Simulation summary

CdSiSbAs (I212121); SevenNet-l3i5 (machine-learned potential); bulk modulus: 45 GPa
Hf3VN4 (Pm-3m); SevenNet-l3i5 (machine-learned potential) (remark: not the ground state); bulk modulus: 285 GPa
Pd2NiAu3Sn6 (C2/m); DFT (PBEsol); bulk modulus: 108 GPa
Hg3Zn2Te5 (Imm2); Stillinger-Weber (force field); bulk modulus: 46 GPa
CoFe6 (I4/mmm); MACE-MPA-0 (machine-learned potential); bulk modulus: 217 GPa
Y2NiIn (P4/mmm); MACE-MPA-0 (machine-learned potential); bulk modulus: 64 GPa
ZnHgSeTe (Pmn21); Stillinger-Weber (force field); bulk modulus: 57 GPa
silver zinc tin sulfide (Pmc21); PET-OMat-S (machine-learned potential); bulk modulus: 49 GPa
BaSr3Po4 (Pm-3m); PBEsol+D3; bulk modulus: 37 GPa
CsLiZrF6 (P312); DFT (PBEsol); bulk modulus: 23 GPa
Cd4BeSe5 (I-4); DFT (PBEsol); bulk modulus: 57 GPa
ZnSiO3 (Pnma); rigid-ion Morse (force field); bulk modulus: 242 GPa [experiment: ZnSiO3 (ilmenite): bulk modulus 216 GPa (K' assumed 4, static compression XRD)]
CuAuSrSi2 (I-4m2); DFT (PBEsol); bulk modulus: 97 GPa
cadmium pyrovanadate (C2/m); hybrid DFT (HSE06); bulk modulus: 92 GPa
AlTl2NaF6 (Fm-3m); PET-MAD-S 1.6 (machine-learned potential); bulk modulus: 52 GPa
MoVTi6C6N2 (Pm); PET-OMAD-S (machine-learned potential); bulk modulus: 265 GPa